r²SCAN gives L10 NiPt (P4/mmm) a magnetisation μ0M in r2SCAN of 0.58 T, a self-consistent anisotropy field in r2SCAN of 14.1 T, a self-consistent bound on the energy product in r2SCAN of 67 kJ/m³ and a self-consistent magnetic hardness κ in r2SCAN of 3.49.